Relaxed structures from a DFT study of Hf on Al's site next to Mg on Al's site in Al2O3 (C2/m)

They can include metastable forms and reference structures, such as a clean host or a free molecule. Learned potentials proposed many of the starting structures, and made any amorphous part.

A periodic cell (Al74HfMgO114, charge +1, net moment 1 μB), relaxed in HSE06:
190
Lattice="1.3653 11.6324 -5.4461 -10.4372 5.8162 -5.4461 3.1706 7.2702 10.8922" pbc="T T T"
Al -8.41 14.537 -9.276
Al -8.353 17.443 -9.258
O -8.01 11.627 -7.582
O -7.999 14.54 -7.575
O -7.98 17.43 -7.545
Al -5.201 13.079 -7.061
Al -5.206 16.003 -7.06
O -4.27 11.622 -6.776
O -4.28 14.542 -6.789
Al -2.456 14.509 -6.489
Al -8.314 10.175 -6.449
Al -8.309 13.083 -6.45
Al -8.292 15.981 -6.424
O -6.485 10.176 -5.817
O -0.599 11.494 -5.847
O -6.487 13.089 -5.813
O -6.483 15.993 -5.798
O -6.486 18.909 -5.793
O -8.443 8.72 -5.106
O -2.578 10.163 -5.051
O -8.453 11.649 -5.1
O -2.647 13.063 -5.128
O -8.477 14.545 -5.076
O -2.683 16.017 -5.103
Al -0.736 10.065 -4.553
Al -6.649 5.814 -4.455
Al -6.638 8.723 -4.47
Al -6.641 11.631 -4.465
Mg -0.701 13.034 -4.519
Al -6.663 14.535 -4.448
Al -6.656 17.456 -4.438
Al -6.648 20.361 -4.439
O -4.817 8.721 -4.124
O 1.074 10.2 -4.097
O -4.823 11.622 -4.118
O -4.838 14.527 -4.116
O -4.829 17.473 -4.119
O 1.208 13.095 -4.049
Al -3.888 13.083 -3.857
Al -3.876 7.27 -3.847
Al -3.892 10.172 -3.836
Al -3.956 15.998 -3.828
O -6.969 4.366 -3.319
O -6.992 7.28 -3.323
O -1.041 8.686 -3.336
O -6.989 10.177 -3.325
O -6.987 13.077 -3.318
O -6.96 15.995 -3.313
O -6.975 18.909 -3.308
O -6.964 21.812 -3.313
O -1.023 11.454 -3.21
O -1.14 14.491 -3.169
O -3.506 4.379 -2.131
O -3.488 7.298 -2.141
O -9.323 8.73 -2.067
O -3.447 10.202 -2.138
O -3.459 13.069 -2.144
O -3.475 15.996 -2.141
O -3.472 18.901 -2.129
Al -0.642 5.827 -1.632
Al -6.581 7.291 -1.616
Al -0.656 8.715 -1.629
Al -6.582 10.188 -1.616
Al -6.571 13.088 -1.614
Al -6.564 15.99 -1.607
Al -6.561 18.895 -1.608
Al -6.545 21.795 -1.62
Al -0.643 14.528 -1.505
Al -0.644 17.499 -1.529
Al -0.615 11.609 -1.437
O 0.265 4.366 -1.294
O -5.65 5.839 -1.334
O 0.288 7.274 -1.325
O -5.632 8.743 -1.334
O 0.302 10.153 -1.297
O -5.633 11.634 -1.332
O 0.301 13.071 -1.293
O -5.622 14.534 -1.333
O 0.28 16.014 -1.348
O -5.626 17.442 -1.323
O -5.62 20.343 -1.321
Al -3.826 5.851 -1.032
Al -3.794 8.743 -0.997
Al -3.805 11.643 -0.989
Al 2.147 13.081 -0.969
Al -3.786 14.539 -1.002
Al -3.79 17.45 -0.996
Al -3.783 20.353 -0.995
O -1.976 2.937 -0.475
O -1.962 5.917 -0.408
O -1.947 8.755 -0.373
O -7.851 13.096 -0.357
O -7.851 10.19 -0.348
O -1.969 11.643 -0.328
O -1.965 14.536 -0.329
O -1.962 17.446 -0.349
O -3.945 7.295 0.364
O -3.948 10.188 0.36
O 1.958 11.636 0.381
O -3.952 13.088 0.361
O 1.951 14.548 0.381
O -3.946 15.992 0.358
O -3.943 18.899 0.362
O -3.951 21.812 0.371
Al -2.101 7.368 0.975
Al -2.124 10.213 1.015
Al -8.011 11.634 1.003
Al -2.136 13.102 1.031
Al -2.13 15.997 1.013
Al -2.124 18.904 1.005
Hf -2.078 4.35 1.077
O -0.252 7.272 1.329
O -6.175 8.731 1.323
O -0.274 10.203 1.319
O -6.173 11.634 1.322
O -0.281 13.087 1.325
O -6.172 14.541 1.318
O -0.281 15.987 1.309
O -6.172 17.449 1.32
O -0.283 18.891 1.317
O -6.169 20.353 1.318
O -0.083 4.363 1.39
Al 0.777 5.874 1.646
Al -5.239 7.281 1.613
Al 0.664 8.748 1.613
Al -5.24 10.182 1.612
Al 0.673 11.646 1.633
Al -5.244 13.088 1.611
Al 0.66 14.54 1.621
Al -5.239 15.994 1.602
Al 0.654 17.441 1.619
Al -5.233 18.899 1.604
Al 0.816 2.871 1.666
O -2.414 8.769 2.132
O -2.444 11.649 2.148
O -2.445 14.547 2.148
O -2.44 17.444 2.133
O -2.435 20.354 2.127
O -2.442 5.978 2.209
O 1.07 8.738 3.316
O -4.833 10.173 3.316
O 1.072 11.635 3.329
O -4.842 13.083 3.315
O 1.056 14.528 3.32
O -4.856 15.989 3.311
O 1.028 17.422 3.323
O 1.059 20.334 3.295
O 1.092 5.842 3.356
Al -2.026 8.746 3.843
Al -2.027 11.636 3.849
Al -2.029 14.533 3.846
Al -2.026 17.442 3.832
O -1.083 10.19 4.127
O -6.981 11.612 4.137
O -1.088 13.085 4.128
O -7.004 14.523 4.144
O -1.098 15.986 4.133
O -1.07 7.309 4.152
Al -5.152 14.531 4.448
Al 0.733 15.969 4.439
Al 0.741 18.893 4.45
Al 0.767 4.378 4.481
Al 0.764 7.295 4.472
Al 0.754 10.183 4.457
Al -5.143 11.625 4.45
Al 0.747 13.079 4.459
O -3.323 8.724 5.08
O 2.583 10.178 5.078
O -3.318 11.624 5.084
O 2.583 13.078 5.082
O -3.318 14.53 5.081
O 2.584 15.95 5.06
O 0.587 5.817 5.826
O 0.598 8.727 5.814
O 0.591 11.63 5.815
O -5.296 13.067 5.805
O 0.591 14.532 5.809
Al 2.429 8.718 6.441
Al -3.484 10.178 6.445
Al 2.427 11.62 6.429
Al 2.428 14.501 6.432
O -1.641 10.173 6.766
O -1.644 13.089 6.766
Al -0.711 8.714 7.04
Al -0.711 11.631 7.05
O 2.117 7.266 7.578
O 2.122 10.175 7.558
O 2.111 13.069 7.569
Al 2.537 10.169 9.246
Al 2.512 7.242 9.284

A periodic cell (Al74HfMgO114), relaxed in HSE06:
190
Lattice="1.3653 11.6324 -5.4461 -10.4372 5.8162 -5.4461 3.1706 7.2702 10.8922" pbc="T T T"
Al -8.402 14.534 -9.281
Al -8.38 17.436 -9.265
O -8.008 11.625 -7.581
O -7.991 14.533 -7.575
O -7.979 17.431 -7.551
Al -5.196 13.078 -7.064
Al -5.219 16 -7.066
O -4.266 11.623 -6.788
O -4.285 14.546 -6.801
Al -2.457 14.496 -6.487
Al -8.31 10.175 -6.446
Al -8.306 13.085 -6.448
Al -8.312 15.984 -6.433
O -0.605 11.507 -5.862
O -6.477 10.179 -5.819
O -6.482 13.086 -5.814
O -6.491 15.992 -5.8
O -6.498 18.906 -5.79
O -2.661 13.089 -5.156
O -8.432 8.728 -5.108
O -2.596 10.14 -5.089
O -8.446 11.648 -5.098
O -8.474 14.539 -5.074
O -2.685 16.026 -5.104
Al -6.654 5.816 -4.459
Al -6.626 8.728 -4.471
Al -6.626 11.632 -4.463
Al -6.659 14.535 -4.451
Al -0.752 10.149 -4.449
Mg -0.73 12.977 -4.44
Al -6.665 17.458 -4.442
Al -6.654 20.363 -4.436
O -4.81 8.728 -4.125
O 1.107 10.172 -4.116
O -4.808 11.623 -4.118
O 1.218 13.109 -4.065
O -4.834 14.525 -4.119
O -4.834 17.473 -4.12
Al -3.866 13.081 -3.854
Al -3.879 7.272 -3.845
Al -3.86 10.177 -3.831
Al -3.957 15.998 -3.83
O -6.971 4.364 -3.327
O -6.989 7.283 -3.327
O -1.057 8.679 -3.317
O -6.982 10.179 -3.324
O -6.98 13.077 -3.318
O -6.96 15.996 -3.314
O -6.976 18.911 -3.306
O -6.965 21.815 -3.304
O -1.122 11.466 -3.249
O -1.16 14.51 -3.157
O -3.51 4.375 -2.132
O -3.505 7.288 -2.137
O -9.32 8.73 -2.065
O -3.504 10.175 -2.118
O -3.495 13.088 -2.134
O -3.489 16.003 -2.14
O -3.479 18.903 -2.13
Al -0.642 5.833 -1.634
Al -6.598 7.285 -1.616
Al -0.651 8.726 -1.619
Al -6.576 10.187 -1.612
Al -0.657 11.601 -1.599
Al -6.566 13.09 -1.613
Al -6.568 15.998 -1.608
Al -6.564 18.905 -1.606
Al -6.562 21.808 -1.599
Al -0.64 14.517 -1.5
Al -0.643 17.492 -1.537
O 0.265 4.367 -1.294
O -5.663 5.834 -1.335
O 0.291 7.275 -1.319
O -5.652 8.729 -1.319
O 0.297 10.159 -1.288
O -5.639 11.636 -1.32
O 0.291 13.058 -1.298
O -5.634 14.545 -1.324
O 0.282 16.01 -1.345
O -5.631 17.45 -1.321
O -5.624 20.354 -1.319
Al -3.834 5.844 -1.03
Al -3.81 8.738 -0.996
Al -3.795 11.638 -1.002
Al 2.125 13.072 -0.974
Al -3.795 14.539 -1.004
Al -3.794 17.452 -0.997
Al -3.785 20.358 -0.997
O -1.978 2.932 -0.475
O -1.963 5.917 -0.411
O -1.952 8.746 -0.371
O -1.959 11.64 -0.355
O -7.851 13.099 -0.357
O -1.963 17.446 -0.355
O -7.852 10.192 -0.344
O -1.969 14.542 -0.331
O -3.951 7.29 0.366
O -3.95 10.185 0.368
O 1.958 11.635 0.383
O -3.951 13.088 0.363
O 1.948 14.552 0.385
O -3.949 15.996 0.359
O -3.943 18.897 0.362
O -3.939 21.8 0.363
Al -2.103 7.363 0.972
Al -2.117 10.214 0.989
Al -8.011 11.635 1.01
Al -2.128 13.092 1.007
Al -2.131 15.991 1.01
Al -2.123 18.901 0.999
Hf -2.072 4.332 1.065
O -0.25 7.268 1.33
O -6.18 8.733 1.329
O -0.275 10.194 1.328
O -6.173 11.635 1.326
O -0.282 13.097 1.329
O -6.171 14.541 1.319
O -0.283 15.988 1.305
O -6.172 17.448 1.32
O -0.284 18.89 1.305
O -6.166 20.349 1.322
O -0.078 4.363 1.392
Al 0.781 5.872 1.645
Al -5.246 7.282 1.612
Al 0.665 8.745 1.611
Al -5.24 10.183 1.614
Al 0.659 11.646 1.617
Al -5.239 13.087 1.611
Al 0.66 14.544 1.629
Al -5.239 15.993 1.604
Al 0.653 17.441 1.614
Al -5.234 18.898 1.606
Al 0.824 2.868 1.665
O -2.413 8.767 2.126
O -2.435 11.646 2.136
O -2.445 14.541 2.14
O -2.438 17.443 2.13
O -2.432 20.351 2.122
O -2.438 5.97 2.202
O 1.072 8.737 3.315
O -4.828 10.174 3.315
O 1.064 11.639 3.32
O -4.832 13.084 3.314
O 1.059 14.536 3.327
O -4.851 15.992 3.311
O 1.034 17.424 3.309
O 1.057 20.335 3.281
O 1.095 5.841 3.356
Al -2.024 8.742 3.834
Al -2.028 11.634 3.838
Al -2.027 14.531 3.838
Al -2.016 17.439 3.83
O -1.069 7.304 4.146
O -1.085 10.188 4.125
O -6.975 11.619 4.12
O -1.09 13.082 4.125
O -6.995 14.526 4.131
O -1.096 15.98 4.121
Al -5.147 11.628 4.45
Al -5.15 14.531 4.449
Al 0.753 18.89 4.45
Al 0.768 4.374 4.482
Al 0.767 7.294 4.471
Al 0.752 10.187 4.451
Al 0.747 13.086 4.458
Al 0.744 15.99 4.459
O -3.319 8.718 5.073
O 2.579 10.183 5.077
O -3.317 11.624 5.077
O 2.581 13.078 5.082
O -3.314 14.531 5.078
O 2.581 15.961 5.085
O 0.588 5.82 5.824
O 0.597 8.728 5.81
O 0.588 11.63 5.814
O -5.296 13.071 5.803
O 0.586 14.523 5.813
Al 2.429 8.721 6.441
Al -3.483 10.176 6.438
Al 2.425 11.629 6.429
Al 2.427 14.528 6.432
O -1.643 10.174 6.757
O -1.648 13.089 6.765
Al -0.714 8.714 7.033
Al -0.715 11.632 7.049
O 2.118 7.271 7.576
O 2.124 10.179 7.558
O 2.114 13.074 7.567
Al 2.506 7.248 9.288
Al 2.534 10.167 9.251

A periodic cell (Al74HfMgO114, charge -1, net moment 1 μB), relaxed in HSE06:
190
Lattice="1.3653 11.6324 -5.4461 -10.4372 5.8162 -5.4461 3.1706 7.2702 10.8922" pbc="T T T"
Al -8.383 17.418 -9.271
O -8.017 11.622 -7.577
O -7.994 14.534 -7.569
O -7.996 17.444 -7.559
Al -5.227 13.074 -7.078
Al -5.226 16.002 -7.074
O -4.286 11.617 -6.783
O -4.373 14.537 -6.816
Mg -2.435 14.509 -6.483
Al -8.337 10.174 -6.441
Al -8.323 13.08 -6.443
Al -8.315 15.994 -6.432
O -6.5 10.168 -5.819
O -0.559 11.551 -5.807
O -6.509 13.068 -5.813
O -6.502 16.012 -5.8
O -6.496 18.912 -5.798
O -8.469 8.712 -5.095
O -2.578 10.123 -5.081
O -8.47 11.637 -5.093
O -2.577 12.924 -5.052
O -8.474 14.554 -5.079
O -2.7 16.118 -5.037
Al -6.652 5.817 -4.463
Al -6.647 8.726 -4.467
Al -0.728 10.125 -4.457
Al -6.646 11.631 -4.466
Al -0.735 12.954 -4.492
Al -6.655 14.532 -4.464
Al -6.671 17.465 -4.447
Al -6.647 20.361 -4.435
O -4.821 8.726 -4.135
O 1.126 10.147 -4.124
O -4.828 11.617 -4.123
O 1.139 13.06 -4.096
O -4.826 14.506 -4.136
O -4.856 17.495 -4.118
Al -3.885 7.271 -3.842
Al -3.873 10.175 -3.848
Al -3.86 13.061 -3.849
Al -3.998 16.009 -3.833
O -6.987 4.373 -3.341
O -6.983 7.279 -3.33
O -1.042 8.693 -3.316
O -6.988 10.18 -3.329
O -1.012 11.532 -3.311
O -6.988 13.082 -3.322
O -6.951 15.993 -3.315
O -6.982 18.913 -3.302
O -6.953 21.815 -3.306
O -1.126 14.212 -3.241
O -3.405 4.498 -2.162
O -3.496 7.323 -2.142
O -9.325 8.716 -2.097
O -3.49 10.196 -2.139
O -3.515 13.086 -2.128
O -3.539 15.995 -2.142
O -3.497 18.904 -2.134
Al -0.67 2.888 -1.581
Al -0.678 5.829 -1.602
Al -6.587 7.285 -1.618
Al -0.64 8.738 -1.616
Al -6.582 10.191 -1.623
Al -0.634 11.653 -1.613
Al -6.581 13.09 -1.616
Al -0.669 14.576 -1.588
Al -6.577 15.997 -1.601
Al -0.662 17.426 -1.592
Al -6.565 18.907 -1.604
Al -6.554 21.808 -1.603
O 0.246 4.366 -1.289
O -5.655 5.834 -1.345
O 0.283 7.276 -1.322
O -5.653 8.741 -1.335
O 0.293 10.187 -1.308
O -5.647 11.638 -1.327
O 0.291 13.109 -1.282
O -5.648 14.541 -1.319
O 0.347 15.999 -1.262
O -5.643 17.45 -1.313
O -5.622 20.355 -1.319
Al -3.804 5.858 -1.018
Al -3.809 8.754 -1.006
Al -3.8 11.645 -1.003
Al 2.116 13.091 -0.975
Al -3.807 14.54 -1
Al -3.8 17.45 -1
Al -3.779 20.355 -1.003
O -1.962 5.953 -0.364
O -1.943 8.783 -0.382
O -1.948 11.658 -0.377
O -7.853 13.1 -0.353
O -1.971 14.55 -0.355
O -1.971 17.438 -0.364
O -1.879 2.785 -0.293
O -7.847 10.188 -0.35
O -3.965 7.348 0.341
O -3.947 10.21 0.352
O 1.956 11.646 0.382
O -3.951 13.093 0.363
O 1.972 14.549 0.394
O -3.958 15.992 0.361
O -3.949 18.892 0.356
O -3.93 21.798 0.353
Al -2.089 7.4 0.95
Al -2.101 10.236 0.977
Al -8.006 11.638 1.007
Al -2.116 13.107 0.988
Al -2.126 15.996 0.994
Al -2.121 18.891 0.98
Hf -2.183 4.352 1.226
O -0.228 7.297 1.326
O -6.176 8.737 1.325
O -0.259 10.207 1.321
O -6.167 11.634 1.319
O -0.276 13.106 1.334
O -6.171 14.541 1.322
O -0.284 15.996 1.329
O -6.174 17.444 1.325
O -0.295 18.883 1.298
O -6.155 20.348 1.32
O -0.132 4.372 1.414
Al 0.739 2.865 1.642
Al 0.746 5.868 1.648
Al -5.233 7.285 1.6
Al 0.681 8.759 1.621
Al -5.232 10.184 1.603
Al 0.665 11.659 1.623
Al -5.239 13.088 1.609
Al 0.666 14.554 1.62
Al -5.242 15.992 1.611
Al 0.659 17.449 1.62
Al -5.233 18.891 1.608
Al -5.207 21.789 1.612
O -2.401 8.817 2.114
O -2.421 11.662 2.124
O -2.442 14.546 2.13
O -2.45 17.439 2.125
O -2.451 20.337 2.101
O -2.453 6.149 2.193
O 1.076 8.741 3.327
O -4.832 10.176 3.308
O 1.068 11.635 3.326
O -4.828 13.08 3.31
O 1.059 14.532 3.327
O -4.85 15.995 3.316
O 1.052 17.405 3.323
O 1.122 20.203 3.251
O 1.114 5.842 3.353
Al -2.011 8.709 3.82
Al -2.021 11.624 3.83
Al -2.029 14.528 3.831
Al -2.037 17.434 3.827
O -1.086 10.174 4.131
O -6.976 11.622 4.121
O -1.089 13.079 4.12
O -6.977 14.524 4.119
O -1.102 15.981 4.124
O -1.071 7.264 4.15
Al -5.141 11.625 4.446
Al -5.15 14.531 4.444
Al 0.74 18.882 4.44
Al 0.789 4.37 4.478
Al 0.754 7.284 4.477
Al 0.748 10.184 4.468
Al 0.75 13.083 4.463
Al 0.742 15.979 4.462
O -3.314 8.714 5.06
O 2.577 10.185 5.095
O -3.314 11.622 5.069
O 2.582 13.085 5.087
O -3.323 14.533 5.07
O 2.592 15.965 5.085
O 0.607 5.827 5.843
O 0.595 8.729 5.815
O 0.592 11.634 5.816
O -5.302 13.075 5.801
O 0.589 14.526 5.817
Al -3.468 10.173 6.44
Al 2.436 14.523 6.441
Al 2.422 8.724 6.458
Al 2.421 11.627 6.459
O -1.653 13.093 6.746
O -1.63 10.178 6.788
Al -0.711 8.699 7.05
Al -0.7 11.648 7.071
O 2.142 7.264 7.578
O 2.122 10.176 7.593
O 2.137 13.088 7.576
Al 2.519 7.259 9.282

A periodic cell (Al74HfMgO114, charge +1, net moment 1 μB), relaxed in DD-r2SCAN (33.2% exact exchange):
190
Lattice="1.3586 11.5454 -5.41 -10.3475 5.7727 -5.41 3.1359 7.2159 10.82" pbc="T T T"
Al -8.33 14.43 -9.218
Al -8.274 17.309 -9.199
O -7.932 11.539 -7.534
O -7.92 14.43 -7.528
O -7.901 17.3 -7.497
Al -5.154 12.981 -7.016
Al -5.159 15.883 -7.015
O -4.227 11.534 -6.734
O -4.237 14.432 -6.748
Al -8.238 10.098 -6.408
Al -8.233 12.985 -6.409
Al -2.428 14.4 -6.447
Al -8.215 15.859 -6.385
O -6.424 10.099 -5.779
O -0.585 11.407 -5.805
O -6.427 12.99 -5.774
O -6.423 15.873 -5.759
O -6.425 18.766 -5.754
O -8.369 8.653 -5.077
O -8.379 11.561 -5.072
O -2.619 12.963 -5.095
O -2.658 15.897 -5.073
O -2.549 10.087 -5.017
O -8.404 14.435 -5.047
Al -0.719 9.982 -4.534
Mg -0.688 12.943 -4.501
Al -6.591 5.77 -4.428
Al -6.58 8.657 -4.444
Al -6.582 11.544 -4.439
Al -6.606 14.425 -4.42
Al -6.598 17.325 -4.411
Al -6.59 20.208 -4.412
O -4.774 8.654 -4.097
O 1.067 10.121 -4.063
O -4.779 11.535 -4.091
O -4.796 14.418 -4.089
O -4.786 17.343 -4.091
O 1.2 12.995 -4.019
Al -3.837 7.214 -3.823
Al -3.854 10.093 -3.811
Al -3.849 12.985 -3.831
Al -3.917 15.878 -3.805
O -6.913 4.333 -3.299
O -6.936 7.225 -3.303
O -1.034 8.623 -3.317
O -6.932 10.1 -3.306
O -6.931 12.978 -3.298
O -6.905 15.875 -3.292
O -6.92 18.767 -3.288
O -6.908 21.649 -3.293
O -1.016 11.38 -3.182
O -1.133 14.375 -3.15
O -3.469 4.346 -2.119
O -3.452 7.244 -2.129
O -9.237 8.664 -2.056
O -3.41 10.126 -2.126
O -3.423 12.969 -2.132
O -3.438 15.876 -2.13
O -3.436 18.759 -2.117
Al -0.637 5.784 -1.623
Al -6.527 7.236 -1.608
Al -0.651 8.65 -1.621
Al -6.529 10.111 -1.608
Al -6.518 12.989 -1.605
Al -6.511 15.869 -1.598
Al -6.508 18.752 -1.6
Al -6.49 21.63 -1.614
Al -0.638 14.418 -1.499
Al -0.638 17.369 -1.52
Al -0.601 11.524 -1.406
O 0.266 4.333 -1.289
O -5.601 5.795 -1.329
O 0.289 7.22 -1.321
O -5.583 8.676 -1.33
O 0.304 10.075 -1.296
O -5.585 11.546 -1.327
O 0.305 12.975 -1.286
O -5.573 14.425 -1.328
O 0.28 15.894 -1.347
O -5.577 17.31 -1.318
O -5.571 20.19 -1.317
Al -3.791 5.808 -1.027
Al -3.76 8.68 -0.995
Al -3.773 11.555 -0.986
Al 2.136 12.983 -0.965
Al -3.751 14.428 -0.998
Al -3.756 17.319 -0.992
Al -3.749 20.2 -0.99
O -1.957 2.913 -0.473
O -1.943 5.874 -0.405
O -1.928 8.69 -0.37
O -7.784 12.998 -0.354
O -7.785 10.114 -0.346
O -1.951 11.556 -0.323
O -1.945 14.426 -0.327
O -1.943 17.315 -0.346
O -3.912 7.241 0.357
O -3.916 10.112 0.354
O 1.941 11.548 0.374
O -3.92 12.99 0.355
O 1.935 14.439 0.374
O -3.914 15.872 0.351
O -3.911 18.757 0.356
O -3.918 21.647 0.364
Al -2.085 7.315 0.968
Al -2.109 10.136 1.008
Al -7.947 11.546 0.993
Al -2.12 13.004 1.024
Al -2.113 15.877 1.003
Al -2.107 18.762 0.996
Hf -2.059 4.319 1.071
O -0.25 7.216 1.32
O -6.126 8.665 1.315
O -0.272 10.128 1.309
O -6.124 11.546 1.314
O -0.279 12.987 1.316
O -6.123 14.432 1.309
O -0.279 15.867 1.3
O -6.123 17.318 1.311
O -0.281 18.749 1.309
O -6.12 20.201 1.309
O -0.076 4.33 1.381
Al 0.777 5.831 1.633
Al -5.193 7.227 1.6
Al 0.661 8.683 1.6
Al -5.195 10.106 1.6
Al 0.672 11.558 1.624
Al -5.198 12.989 1.599
Al 0.658 14.43 1.608
Al -5.192 15.874 1.589
Al 0.652 17.31 1.608
Al -5.187 18.758 1.591
Al 0.814 2.846 1.653
O -2.399 8.705 2.118
O -2.429 11.562 2.134
O -2.429 14.439 2.132
O -2.424 17.313 2.118
O -2.42 20.201 2.112
O -2.429 5.938 2.195
O 1.087 5.798 3.332
O 1.064 8.672 3.291
O -4.791 10.096 3.292
O 1.067 11.547 3.306
O -4.799 12.984 3.291
O 1.049 14.418 3.295
O -4.813 15.869 3.286
O 1.024 17.291 3.3
O 1.053 20.18 3.272
Al -2.014 8.681 3.817
Al -2.015 11.549 3.823
Al -2.017 14.424 3.819
Al -2.014 17.311 3.805
O -1.062 7.255 4.122
O -1.075 10.114 4.097
O -6.925 11.524 4.104
O -1.08 12.987 4.097
O -6.947 14.413 4.112
O -1.09 15.866 4.102
Al 0.76 4.344 4.448
Al 0.757 7.24 4.441
Al 0.747 10.105 4.428
Al -5.103 11.538 4.42
Al 0.74 12.981 4.429
Al -5.11 14.421 4.417
Al 0.726 15.849 4.408
Al 0.733 18.751 4.421
O -3.297 8.658 5.047
O 2.56 10.1 5.045
O 2.56 12.979 5.049
O -3.292 14.42 5.047
O 2.562 15.827 5.024
O -3.293 11.537 5.051
O 0.577 5.773 5.783
O 0.588 8.661 5.772
O 0.581 11.543 5.773
O -5.257 12.969 5.763
O 0.582 14.422 5.767
Al 2.404 8.653 6.396
Al -3.461 10.101 6.4
Al 2.403 11.533 6.384
Al 2.403 14.391 6.387
O -1.633 10.096 6.721
O -1.635 12.99 6.722
Al -0.706 8.647 6.993
Al -0.707 11.543 7.002
O 2.09 7.211 7.527
O 2.095 10.098 7.507
O 2.084 12.971 7.518
Al 2.483 7.188 9.22
Al 2.508 10.092 9.182

A periodic cell (Al74HfMgO114), relaxed in DD-r2SCAN (33.2% exact exchange):
190
Lattice="1.3586 11.5454 -5.41 -10.3475 5.7727 -5.41 3.1359 7.2159 10.82" pbc="T T T"
Al -8.301 17.305 -9.205
O -7.931 11.537 -7.531
O -7.914 14.424 -7.525
O -7.902 17.3 -7.503
Al -5.149 12.979 -7.017
Al -5.172 15.879 -7.019
O -4.242 14.436 -6.758
O -4.223 11.534 -6.745
Al -8.234 10.098 -6.403
Al -8.231 12.986 -6.406
Al -2.429 14.386 -6.444
Al -8.237 15.863 -6.39
O -6.416 10.102 -5.779
O -0.592 11.42 -5.821
O -6.421 12.987 -5.774
O -6.431 15.871 -5.76
O -6.437 18.763 -5.75
O -8.358 8.661 -5.078
O -2.571 10.062 -5.059
O -8.371 11.56 -5.068
O -2.635 12.989 -5.124
O -2.659 15.904 -5.073
O -8.401 14.429 -5.043
Al -6.596 5.771 -4.43
Al -6.567 8.662 -4.443
Al -0.742 10.072 -4.421
Al -6.566 11.544 -4.435
Mg -0.72 12.879 -4.413
Al -6.601 14.425 -4.422
Al -6.606 17.326 -4.413
Al -6.596 20.21 -4.407
O -4.766 8.661 -4.096
O 1.101 10.094 -4.088
O -4.764 11.535 -4.089
O -4.791 14.414 -4.09
O -4.791 17.341 -4.091
O 1.211 13.011 -4.038
Al -3.84 7.216 -3.82
Al -9.524 8.618 -3.756
Al -3.82 10.1 -3.805
Al -3.825 12.982 -3.828
Al -3.918 15.876 -3.806
O -6.915 4.331 -3.305
O -6.933 7.228 -3.306
O -1.05 8.613 -3.295
O -6.925 10.102 -3.302
O -6.924 12.977 -3.296
O -6.903 15.874 -3.292
O -6.92 18.768 -3.284
O -6.909 21.65 -3.283
O -1.114 11.38 -3.228
O -1.154 14.393 -3.136
O -3.473 4.341 -2.119
O -3.469 7.233 -2.123
O -9.236 8.662 -2.052
O -3.468 10.097 -2.104
O -3.46 12.988 -2.119
O -3.453 15.882 -2.128
O -3.443 18.761 -2.116
Al -0.637 5.788 -1.623
Al -6.544 7.229 -1.606
Al -0.647 8.66 -1.609
Al -6.523 10.109 -1.602
Al -0.652 11.514 -1.59
Al -6.513 12.991 -1.602
Al -6.516 15.877 -1.598
Al -6.511 18.763 -1.596
Al -6.509 21.644 -1.589
Al -0.635 14.405 -1.492
Al -0.638 17.361 -1.526
O 0.266 4.333 -1.287
O -5.613 5.789 -1.329
O 0.291 7.22 -1.313
O -5.603 8.662 -1.313
O 0.297 10.083 -1.283
O -5.59 11.547 -1.313
O 0.292 12.959 -1.29
O -5.585 14.435 -1.317
O 0.282 15.888 -1.342
O -5.582 17.318 -1.314
O -5.575 20.201 -1.313
Al -3.8 5.799 -1.023
Al -3.776 8.671 -0.989
Al -3.761 11.55 -0.994
Al 2.111 12.973 -0.968
Al -3.76 14.429 -0.997
Al -3.76 17.32 -0.991
Al -3.752 20.205 -0.99
O -1.959 2.904 -0.469
O -1.944 5.871 -0.406
O -1.934 8.68 -0.367
O -1.94 11.552 -0.352
O -7.784 13 -0.353
O -1.945 17.315 -0.351
O -7.785 10.114 -0.34
O -1.95 14.432 -0.328
O -3.919 7.235 0.361
O -3.918 10.108 0.364
O 1.942 11.546 0.378
O -3.919 12.99 0.359
O 1.931 14.442 0.379
O -3.917 15.875 0.354
O -3.912 18.755 0.357
O -3.908 21.636 0.358
Al -2.087 7.308 0.967
Al -2.1 10.137 0.982
Al -7.946 11.547 1.002
Al -2.112 12.993 0.999
Al -2.114 15.871 1.002
Al -2.107 18.759 0.992
Hf -2.052 4.298 1.061
O -0.248 7.212 1.323
O -6.13 8.667 1.322
O -0.274 10.116 1.32
O -6.124 11.547 1.319
O -0.28 12.998 1.321
O -6.122 14.431 1.312
O -0.281 15.868 1.297
O -6.123 17.316 1.313
O -0.282 18.748 1.298
O -6.117 20.196 1.315
O -0.071 4.33 1.385
Al 0.781 5.829 1.634
Al -5.201 7.226 1.601
Al 0.662 8.679 1.6
Al -5.195 10.106 1.603
Al 0.656 11.558 1.606
Al -5.194 12.988 1.601
Al 0.657 14.435 1.618
Al -5.193 15.873 1.593
Al 0.65 17.31 1.603
Al -5.189 18.756 1.595
Al -5.186 21.64 1.6
O -2.398 8.701 2.112
O -2.42 11.558 2.121
O -2.429 14.432 2.125
O -2.422 17.311 2.116
O -2.417 20.198 2.108
O -2.425 5.928 2.19
O 1.09 5.796 3.334
O 1.066 8.67 3.293
O -4.785 10.097 3.293
O 1.059 11.55 3.297
O -4.789 12.985 3.291
O 1.053 14.426 3.304
O -4.807 15.872 3.288
O 1.03 17.292 3.286
O 1.051 20.181 3.258
Al -2.013 8.676 3.809
Al -2.016 11.546 3.812
Al -2.015 14.421 3.812
Al -2.004 17.308 3.804
O -1.061 7.249 4.117
O -1.077 10.111 4.096
O -6.919 11.531 4.09
O -1.082 12.983 4.095
O -6.937 14.415 4.1
O -1.088 15.859 4.091
Al 0.759 7.239 4.442
Al 0.745 10.11 4.422
Al -5.106 11.541 4.42
Al 0.739 12.987 4.428
Al -5.108 14.421 4.42
Al 0.737 15.869 4.43
Al 0.746 18.748 4.421
Al 0.76 4.34 4.451
O -3.294 8.652 5.042
O 2.556 10.106 5.046
O -3.292 11.536 5.046
O 2.558 12.979 5.05
O -3.288 14.421 5.046
O 2.558 15.84 5.052
O 0.578 5.775 5.782
O 0.587 8.662 5.769
O 0.579 11.542 5.773
O -5.258 12.972 5.762
O 0.577 14.413 5.771
Al 2.404 8.655 6.398
Al -3.459 10.099 6.394
Al 2.4 11.541 6.386
Al 2.402 14.418 6.389
O -1.635 10.097 6.714
O -1.639 12.99 6.722
Al -0.71 8.647 6.986
Al -0.71 11.544 7.002
O 2.091 7.216 7.526
O 2.097 10.101 7.509
O 2.087 12.976 7.517
Al 2.478 7.193 9.226
Al 2.505 10.089 9.189
